MACE-MPA-0 (machine-learned potential) predicts that Pd₉Ni₇ in I4/mmm, tetragonal has a lowest ω_opt(Γ) (< 0 if imaginary) of 67.43 1/cm.
PET-OMat-S (machine-learned potential) gives KCsGe₂P₂ in P3m1, trigonal a lowest ω_opt(Γ) (< 0 if imaginary) of 47.13 1/cm.
PET-OMat-S (machine-learned potential) gives Hf3ScBi2 in P-4m2 a lowest ω_opt(Γ) (< 0 if imaginary) of 35.52 1/cm.
MACE-MPA-0 (machine-learned potential) gives OsMn₅ in Amm2, orthorhombic a lowest ω_opt(Γ) (< 0 if imaginary) of 97.04 1/cm.
DFT-r2SCAN gives Al₅Te₆ in C2/m, monoclinic a lowest ω_opt(Γ) (< 0 if imaginary) of 68.79 1/cm.
DFT-PBEsol gives Mo6C5 in C2/m a lowest ω_opt(Γ) (< 0 if imaginary) of 110.6 1/cm.
SevenNet-0+D3(BJ) (machine-learned potential) predicts that CdZn₂Se₃ in Cmc2₁, orthorhombic has a lowest ω_opt(Γ) (< 0 if imaginary) of 44.04 1/cm.
MACE-MPA-0 (machine-learned potential) predicts that RhIn3 in Cmcm has a lowest ω_opt(Γ) (< 0 if imaginary) of 55.15 1/cm.
MACE-MPA-0 (machine-learned potential) gives Ta3W3Ti2 in Immm a lowest ω_opt(Γ) (< 0 if imaginary) of 72.23 1/cm.
PET-OMAD-S (machine-learned potential) gives Mo₅Ti₂ in C2/m, monoclinic a lowest ω_opt(Γ) (< 0 if imaginary) of 139.3 1/cm.
DFT-PBEsol predicts that NiPtHf₂Si₂ in R3m, rhombohedral has a lowest ω_opt(Γ) (< 0 if imaginary) of 91.09 1/cm.
MACE-MPA-0 (machine-learned potential) gives AlTa2W5 in Pm a lowest ω_opt(Γ) (< 0 if imaginary) of 103.4 1/cm.
DFT-PBEsol predicts that WAlN₃ in Pmc2₁, orthorhombic has a lowest ω_opt(Γ) (< 0 if imaginary) of 61.76 1/cm, an onset energy of strong light absorption (abs. coeff. 10/μm) of 1.835 eV, a spectral reflectance at 589 nm of 29.18 %, a refractive index at 589 nm of 3.076, a k at 589 nm of 0.872 and a refractive index at 193 nm of 2.202.
PET-OMAD-S (machine-learned potential) gives Sn₃Si₄C₂Ge₅ in R3m, rhombohedral a lowest ω_opt(Γ) (< 0 if imaginary) of 30.20 1/cm.
rev-vdW-DF2 predicts that GaAuSSe in P3m1, trigonal has a lowest ω_opt(Γ) (< 0 if imaginary) of 36.78 1/cm.
EAM (force field) gives Co₃WMo in Cc, monoclinic a lowest ω_opt(Γ) (< 0 if imaginary) of 58.55 1/cm.
DFT-PBEsol predicts that CoFePd₂ in Imm2, orthorhombic has a lowest ω_opt(Γ) (< 0 if imaginary) of -46.72 1/cm.
PET-OMat-S (machine-learned potential) predicts that Al₄CuRu in C2/m, monoclinic (remark: doubtful: it relaxed to a cell whose proportions differ from the given one's by over 8%) has a lowest ω_opt(Γ) (< 0 if imaginary) of 111.9 1/cm.
MACE-MPA-0 (machine-learned potential) predicts that Fe₅ZrSc₄ in P4/mmm, tetragonal has a lowest ω_opt(Γ) (< 0 if imaginary) of 50.83 1/cm.
bond-order (force field) gives ZnCdTe₂ in R3m, rhombohedral a lowest ω_opt(Γ) (< 0 if imaginary) of 62.15 1/cm.
DFT-PBEsol gives La2TiZnTa2O2 in P-4m2 a lowest ω_opt(Γ) (< 0 if imaginary) of 36.30 1/cm.
DFT-PBEsol predicts that YNaPo₂ in R-3m, rhombohedral has a lowest ω_opt(Γ) (< 0 if imaginary) of 68.29 1/cm.
PET-OMAD-S (machine-learned potential) gives InAl₃Sc₂N₆ in P1, triclinic a lowest ω_opt(Γ) (< 0 if imaginary) of 130.5 1/cm.
PET-MAD-S 1.6 (machine-learned potential) gives Pd₂TaMg in Cmmm, orthorhombic a lowest ω_opt(Γ) (< 0 if imaginary) of 67.37 1/cm.